First-principles data

amorphous multicomponent oxide with In, Ga and Zn cations in a mole ratio of 1:3:2, O vacancy (charge +1; the missing O was bonded to 1 In, 1 Ga and 2 Zn; nearest metals Ga at 1.6 Å, Zn at 1.8 Å, In at 2.6 Å, Zn at 2.8 Å and Ga at 3.4 Å) | HSE06 on r²SCAN geometries (remark: not checked against measurements; a learned potential made the glass; this form is never the stable one in HSE06) | rms EPR linewidth ΔB_rms (whole pattern, In, Ga and H hyperfine structure): 84.0 mT | overall ESR hyperfine broadening from In, Ga and H nuclei (standard deviation σ, single dominant nucleus excluded): 4.3 mT | spin PR (fraction of the ~170-atom supercell): 0.032
wz-AlN:Sr,Ti with 4.17% Sr and 4.17% Ti as percentages of all cation sites, zero external stress, random alloy modelled by one Al44Sr2Ti2N48 SQS | LDA (remark: the same calculation in r2SCAN+rVV10 missed its lab check) | electronic dielectric constant in the basal plane: 4.81 | ε∞,∥: 5.04
corundum-type gallia, substitutional Ge on the Ga site (Ge(Ga)), defect charge of +1 | HSE06 | distance between Ge and its 3 nearest O neighbours: 1.87 Å | k_stretch(Ge–O) for the 3 nearest O atoms: 8.9 eV/Å² | d(Ge–O) for the 4th–6th nearest O atoms: 1.97 Å | radial spring constant between germanium and the 4th to 6th closest oxygen atoms: 3.0 eV/Å²
ionizing collision of an electron with a free AlCl3(AsH3) molecule producing AlCl2(AsH3) + Cl⁺ + 2e | CCSD(T)//ωB97X-D3(BJ) (remark: not checked against measurements) | 0 K thermochemical threshold energy: 18.09 eV
reaction AlH3F* + TiF3* → TiHF3* + AlH2F* on the Al-terminated Al3Ti(110) surface | r²SCAN+rVV10//rev-vdW-DF2 (remark: this method puts whole depositions too far uphill; may include the slab's own magnetism) | reaction energy for separately adsorbed reactants and products: -0.53 eV
Ru(0001) slab with H adatoms in threefold fcc sites at full monolayer coverage, C atom (bonded to H, C and N; one of 2 alike) of intact adsorbed 1,3-dimethylimidazol-2-ylidene, coverage 0.99 × 10¹⁴ cm⁻² | PBEsol ΔSCF on r²SCAN+rVV10 geometries (remark: not checked against measurements; at best metastable, as a reacted form is lower; the hole is probably overscreened in this small cell; a charge-transfer final state, so the main line may lie higher) | core-level C 1s binding-energy shift (relative to C bonded to H, C and N in gaseous IMe, after adding the adsorbate-free surface's work function): 0.00 eV
isolated slab with 6 metal-atom layers built from bulk P21/c HfO2 in the (110) orientation, pristine surface | r²SCAN+rVV10 (remark: not checked against measurements) | surface stress σs parallel to the 5.25 Å side of the cell (+ tensile, − compressive): -2.41 N/m | surface stress f⊥ (perpendicular to the 5.25 Å cell edge, positive for tension): 1.75 N/m | absolute shear surface stress along the 5.25 Å lattice vector: 0.17 N/m
an adlayer of HCOO on W(110), 1.14 nm² cell | rev-vdW-DF2 (remark: lies above a mixture of thinner and denser layers in rev-vdW-DF2) | WF at 2.6 per nm²: 4.42 eV | mean Bader partial charge summed over each adsorbate, at 2.6 adsorbates per square nanometer: -1.39 e | WF at 3.5 per nm²: 3.77 eV | mean Bader partial charge summed over each adsorbate, at 3.5 adsorbates per square nanometer: -0.70 e | WF at 5.3 per nm²: 3.39 eV | mean Bader partial charge summed over each adsorbate, at 5.3 adsorbates per square nanometer: -0.70 e